First-principles data

[r2SCAN on r2SCAN+rVV10 geometries] adsorbate-free Cu(111), surface Cu atom (bonded to 9 Cu, and to S of the adsorbate; 0.1 Å above the adsorbate-free surface's top heavy atom; one of 2 alike) beside intact adsorbed Et2S, surface coverage 1.14 nm⁻²: Bader effective charge of copper in the ground state = 0.09 e, Bader charge on core-ionised Cu, counting the hole's positive charge = 0.58 e
[DD-PBE0 on HSE06 geometries] wurtzite aluminum nitride in P6₃mc, N-Zr pair (Nᵢ–Zr_Al), charge +1, spin 1/2, about C1 symmetry, nucleus: N with 1 N at 1.34 Å, 1 Al at 1.79 Å and 1 Zr at 2.06 Å, part of the defect and with the most spin: ¹⁴N isotropic hyperfine coupling constant = 21.2 MHz, ¹⁴N anisotropic hyperfine constant b (A∥ = a + 2b) = 30.0 MHz, e²Qq/h (¹⁴N) = -4.11 MHz, integrated spin magnetization in the atom's Voronoi volume = 0.575 electrons
[r2SCAN+rVV10] a shorted capacitor of wurtzite Al0.67Sc0.33N (0001) between Ti-ended TiN(111) electrodes, 8 cation planes thick, ordered alloy with zigzag chains of the rarer cation, rock-salt TiN strained to fit the film, abrupt single-domain model, with Sc in place of all the outermost cations at its top interface, polarized away from the top interface, at the interface that the polarization points away from (remark: not checked against measurements; the electrode is strained by up to 5.6%; the film reconstructed here): interfacial separation (outermost film cations to first electrode plane) = 2.62 angstrom, buckling of the interfacial electrode plane = 0.01 angstrom, net Bader charge on the half of the electrode adjacent to the interface = 7.98 e/nm², ⟨q_Bader⟩ of the film's outermost N atoms = -1.85 e, maximum N–cation rumpling at the film's termination (positive for N outward) = 1.18 angstrom
[r2SCAN] amorphous gallium-zinc oxide (2:1 Ga:Zn), Ga atom (bonded to 4 O; 2.98 Å from the defect) at interstitial H (charge +1; as a hydroxyl; nearest metals Ga at 2.3 Å, Zn at 2.6 Å, Zn at 2.6 Å, Ga at 3.0 Å and Zn at 3.3 Å) (remark: not checked against measurements; a learned potential made the glass; without the cell's charged background, about 0.2 eV higher per unit of positive charge; with the core hole its sign may differ): initial-state Ga 1s binding energy relative to the average for gallium in the defect-free film = 0.02 eV, initial-state Ga 1s core-level binding energy shift relative to the same atom in the defect-free structure = 0.06 eV
[PW6B95-D3(BJ)//ωB97X-D3(BJ)] reaction of SiCl₃CH₃ with HCl to form SiCl₄ and CH₄ in the gas phase (remark: the same calculation in ωB97M-V missed its lab check on activation energies): ΔH‡ (298 K, singlet path, vs. separated reactants) = 204.6 kJ/mol
[r2SCAN] an extra La atom in amorphous Ru37Ta37N26, relaxed from the largest voids, mean over sites (remark: a learned potential made the glass): QB(La) at the TS of the lowest-Ea hop = 1.42 e, atomic volume of La from Bader analysis, saddle point of the easiest hop = 18.5 Å^3, on-site magnetic moment of lanthanum at the saddle point of the lowest-activation-energy hop = 0 μ_B, shortest interatomic distance to La at the saddle point of the minimum-barrier jump = 2.38 angstrom
[HISS] zinc-blende gallium arsenide in F-43m, vacancy-Zn pair (V_As–Zn_Ga), total spin moment of 1 μB in the -1 charge state and 0 μB in the -2 charge state (remark: one charge is never the lowest (negative U)): mass-weighted atomic displacement between the relaxed -1 and -2 charge states = 9.67 amu^½ Å, ΔR_max between charge states -1 and -2 = 0.92 angstrom
[rev-vdW-DF2] reaction Ta(Cp)* → Ta* + (Cp)* on Si-terminated TaSi2(10-12) precovered with 15.7 Si per nm², cell cross-section 1.53 nm^2 (remark: this method missed its lab check on clean surfaces' barriers; the surface itself rearranges; the layer rearranges into a lower form than its reference; an adsorbed state may be short-lived; the layer has a lower arrangement that the search missed; the layer is metastable; DFT didn't follow the whole path): reverse barrier referenced to the products adsorbed separately = 2.31 eV
[HSE06] HfZrO4 in Pc, Au on Hf's site, net spin 1 μB at charge -2 and 0 μB at charge -3 (remark: it has rearranged away from the named sites; one vibration describes it poorly; such barriers missed their lab check, and real ones can be far lower): classical activation energy for electron capture at charge -2, from the CC diagram = 0.47 eV, Eb (Marcus), electron capture, q = -2 = 0.09 eV
[r2SCAN] orthorhombic Pca2₁ Hf₀.₅Zr₀.₅O₂, (011)-oriented film at +3% epitaxial strain, biaxial, one Hf₁₆Zr₁₆O₆₄ special quasirandom structure, uniform switching in which polar layers become spacers and vice versa (remark: not checked against measurements): ferroelectric switching barrier = 23.2 meV per formula unit, spontaneous polarisation along c, taken as half the switched charge = 40.6 μC/cm²
[HSE06 ΔSCF on r2SCAN+rVV10 geometries] bare anatase TiO2(101), N atom (in C6H14N; bonded to 2 C, and to Ti of the surface) of the adsorbed product of the step SiH3* → SiH2* + H* (earlier: SiH3(NiPr2) dissociates at its bond to NiPr2), coverage 0.86 per nm² (remark: its lab check passed, but had no case like this; the product may have lower forms): BE(N 1s) relative to E_vac of the surface prior to adsorption (single-line experimental calibration) = 402.75 eV
[r2SCAN] 2H-MoS2 in P63/mmc, Re on Mo's site next to interstitial H, 2H polytype, at the measured lattice, charge 0, Cs symmetry, atom: the defect's H, with 1 S as neighbours: highest single-atom vibrational wavenumber with all other atoms frozen = 2152 cm^-1, middle principal Einstein frequency of the atom with the rest of the lattice held fixed = 829 cm^-1, lowest principal Einstein frequency of the atom with the rest of the lattice held fixed = 709 cm^-1
[r2SCAN with HSE06 band edges] luzonite Ga₃AlAs₄, Ga-site Re (Re_Ga), ordered phase of the alloy, optimal growth conditions for incorporation, chemical potentials of 0 eV (Re) and -0.75 eV (Ga) relative to their elemental references (remark: the defect may not keep this charge in a larger cell; not checked against measurements): formation energy in the +3 charge state with the Fermi level at the valence band maximum = 2.85 eV, formation energy in the -2 charge state with the Fermi level at the valence band maximum = 6.21 eV
[optB88-vdW//rev-vdW-DF2] CH₃CHCH₂* on Al/Ru-terminated RuAl(110) (remark: the same calculation in rev-vdW-DF2 missed its lab check): E_ads (negative if bound) = -1.27 eV, formation energy with CH₄(g) and H₂(g) as reference states = 1.53 eV
[HSE06] 4H-silicon carbide, Si-site vanadium adjacent to Si-site Al, 4H polytype, charge -1, spin 1/2, on the hexagonal site of Si and the quasi-cubic site of Si, about Cs symmetry, nucleus: Si with 4 C at 1.85 to 1.90 Å, 3.11 Å from the atom with the most spin, mean of 2 alike (remark: the isotropic part lacks core polarization): smallest-magnitude principal value of the ²⁹Si hyperfine tensor = -20.8 MHz, ²⁹Si principal hyperfine coupling constant (intermediate in magnitude) = -21.2 MHz, silicon-29 hyperfine interaction along the principal axis of strongest coupling = -26.0 MHz
[DD-r2SCAN + one-dimensional multiphonon theory with HSE06 coupling] tetragonal STO in I4/mcm, Sr vacancy (V_Sr), total spin moment of 1 μB in the -1 charge state and 0 μB in the -2 charge state (remark: one charge is never the lowest (negative U); depends on the cell's size; may include a distortion of the host itself; from an extrapolated curve; other routes probably dominate; such values missed their lab check badly, and real capture can be far faster): direct nonradiative multiphonon hole capture cross section at T = 300 K, initial charge state -2 = 4.4e-16 cm²
[RPBE] diffusion of the pair of substitutional S and a vacancy on Si sites along the Σ11 (113)[1-10] symmetric tilt grain boundary in fluorite CoSi2 (remark: not checked against measurements; a lower path may exist): Em along [1-10] = 1.53 eV, Em along [33-2] = 2.10 eV, lowest-direction migration energy relative to bulk = -0.20 eV, migration barrier in the easiest direction minus the bulk's, plus the segregation energy = -1.53 eV
[r2SCAN+rVV10] hydrogenated amorphous silicon carbide (SiC:H) with 42% H (modelled as Si40C44H60), reaction Si-C + CH3OH → Si-OCH3 + H-C of one molecule with one Si-C bond, at one 1.88 Å bond picked for a low transition state, with the attacked Si bonded to 4 C, and the leaving C to 4 Si at angles of 85°, 119° and 137° to the bond (remark: the glass is a bond-switching model; other bonds change too; the attacked bond doesn't fully break): zero-point energy correction to the transition-state energy relative to the free gas and the empty glass = -0.10 eV, ZPVE contribution to the reaction energy ΔEr (w.r.t. the gas-phase reactant and guest-free glass) = 0.00 eV
[DD-r2SCAN] InGaZnO4 in P2/m, Li on Zn's site next to Li on Zn's site, with its cations ordered, net spin 0 μB at charge 0 and 1 μB at charge -1, in a metastable form at charge -1 (remark: from an extrapolated curve; such values missed their lab check): relaxation energy in charge state 0, from the equilibrium geometry of charge state -1 = 2.27 eV, relaxation energy in charge state -1, from the equilibrium geometry of charge state 0 = 4.78 eV
[LDA] parallel bilayer of H-WTe2 on SnS2 in AbC AbA stacking, stacking listed bottom to top, anions in uppercase, layers strained to a common in-plane lattice constant (remark: not checked against measurements; rough, as the gap is nearly or fully closed): energy of the valence band top measured from the vacuum level above = -5.034 eV, CBM vs. vacuum (top surface) = -4.934 eV
[r2SCAN] Mo substituting for Ru at the coincidence interface of RuAl(110) with Si-terminated 3C-SiC(111), one solute atom per 1.64 nm², matched at 13:20 surface cells, rotated by 16.1°, SiC strained by 0.8% and -1.3% (remark: this method missed its lab check; an idealized interface, with no sites tried inside the SiC; the host has moments that may be an artifact): Rice-Wang strengthening energy per solute atom (positive = strengthening, negative = embrittling), solute remaining on the RuAl surface = -0.41 eV, shift in the work of separation per unit interface area due to segregation, for cleavage leaving the solute on RuAl = -0.04 J/m2
[r2SCAN] V_N–S complex near the SiO₂/polar GaN interface, 1.3 Å deep in GaN, interface 1, Ga-face (0001) GaN/SiO₂ (remark: one site in one model; one charge is only metastable; the defect moves or rebonds away from this site; the same calculation in HSE06 missed its lab check): thermodynamic charge-state transition energy (+1/0) from the valence band top of GaN = 2.43 eV
[PBEsol] W at the coincidence interface of Cu(111) with Ta-terminated WC-type TaN(0001), one solute atom per 0.66 nm², matched at 4:3 surface cells, rotated by 30°, TaN strained by -0.6% and -0.6% (remark: the same calculation in r2SCAN missed its lab check; an idealized interface, with no sites tried inside the TaN; the conductor would break within itself first): Rice-Wang strengthening energy per solute atom (positive = strengthening, negative = embrittling), solute remaining on the TaN surface = 1.18 eV
[r2SCAN-D4/SMD//B3LYP-D4] the aqueous oxidation of the Si-Si bond of Si(OH)3-SiH2F (a cluster model of silicon) by H2O2, 3 further explicit waters, etchant at 1 mol/L, multistep oxidation (remark: this method missed its lab check; the change with temperature is unreliable): log10 k (Eyring, per bond, k in s⁻¹, 80 °C, 1 M etchant) = 6.9